| Formula | Symmetry | System | Functional | Remark | Result |
|---|---|---|---|---|---|
| hexagonal MoNb<sub>2</sub>N<sub>3</sub> | P-6m2 | - | PBE | - | density of states N(E) averaged over approximately E<sub>F</sub> ± 0.4 eV 0.312 states/eV per atom |
| tetragonal Cr<sub>2</sub>CuSe<sub>4</sub> | I4<sub>1</sub>/amd | - | BLYP | doubtful: the average over energy may be far from the value at the Fermi level itself, and can even change the other way | density of states N(E) averaged over approximately E<sub>F</sub> ± 0.4 eV 0.345 states/eV per atom |
| trigonal MoTaS<sub>2</sub>Se<sub>2</sub> | P3m1 | - | MS2 | doubtful | density of states N(E) averaged over approximately E<sub>F</sub> ± 0.4 eV 0.348 states/eV per atom |
| cubic Ag<sub>2</sub>Na | Fd-3m | V<sub>Na</sub> (q = 0) center, 24 atoms/cell | r²SCAN | - | density of states N(E) averaged over approximately E<sub>F</sub> ± 0.4 eV 0.274 states/eV per atom |
| rhombohedral SnCdPAs | R3m | - | PBEsol | - | density of states N(E) averaged over approximately E<sub>F</sub> ± 0.4 eV 0.249 states/eV per atom |
| tetragonal Ta<sub>4</sub>N<sub>5</sub> | I4/m | V<sub>N</sub> (q = 0) center (5-fold site), 36 atoms/cell | r²SCAN | - | density of states N(E) averaged over approximately E<sub>F</sub> ± 0.4 eV 0.217 states/eV per atom |
| trigonal Sn<sub>7</sub>Zr<sub>10</sub> | P-31m | - | LDA | - | density of states N(E) averaged over approximately E<sub>F</sub> ± 0.4 eV 0.658 states/eV per atom |
| cubic InAl<sub>3</sub>Ni<sub>4</sub> | Im-3m | Sn<sub>In</sub> center, 1 of 4 replaced | PBEsol | - | density of states N(E) averaged over approximately E<sub>F</sub> ± 0.4 eV 0.447 states/eV per atom |
| monoclinic ZrHf<sub>6</sub>N<sub>7</sub> | C2/m | C<sub>N</sub> center (site 2 of 4), 7.14% C doping | PBE | - | density of states N(E) averaged over approximately E<sub>F</sub> ± 0.4 eV 0.294 states/eV per atom |
| orthorhombic Ta<sub>2</sub>Si (ditantalum silicide) | Ibam | Ge<sub>Si</sub> center, doped at 1 in 8, biaxially strained by -1% in the (100) plane | PBE | - | density of states N(E) averaged over approximately E<sub>F</sub> ± 0.4 eV 0.566 states/eV per atom |
| rhombohedral Sb | R-3m | neutral C interstitial, 32-atom cell | PBEsol | - | density of states N(E) averaged over approximately E<sub>F</sub> ± 0.4 eV 0.345 states/eV per atom |
| tetragonal SrFe<sub>2</sub>As<sub>2</sub> (Sr-122) | I4/mmm | V<sub>Sr</sub> (q = 0) center, 25 atoms/cell | r²SCAN | doubtful: the cells may be in different spin or electronic states, so their differences needn't come from the stated change | density of states N(E) averaged over approximately E<sub>F</sub> ± 0.4 eV 0.783 states/eV per atom; electron spin polarization in an energy window around E<sub>F</sub> -30.86 %; M<sub>tot</sub> per cell 24.27 Bohr magnetons; maximum local spin moment 2.478 Bohr magnetons |
| L12 AgAu<sub>3</sub> | - | Cd<sub>Ag</sub> center, 1 of 8 replaced | r²SCAN | - | density of states N(E) averaged over approximately E<sub>F</sub> ± 0.4 eV 0.279 states/eV per atom |
| cubic Ga<sub>2</sub>PdLi | Fm-3m | Au<sub>Pd</sub> center, 1 of 8 replaced | PBE | doubtful: the k-mesh, or the interpolation on it, may be too coarse | density of states N(E) averaged over approximately E<sub>F</sub> ± 0.4 eV 0.239 states/eV per atom |
| orthorhombic VTi<sub>3</sub>O<sub>8</sub> | Cmmm | Sc<sub>Ti</sub> center (site 1 of 2), 1 of 6 replaced | PBEsol | doubtful | density of states N(E) averaged over approximately E<sub>F</sub> ± 0.4 eV 0.205 states/eV per atom; electron spin polarization in an energy window around E<sub>F</sub> 68.59 % |
| WTaS<sub>4</sub> | - | vanadium at the Ta position in a sheet, 1 of 6 replaced | PBEsol | - | density of states N(E) averaged over approximately E<sub>F</sub> ± 0.4 eV 0.416 states/eV per atom |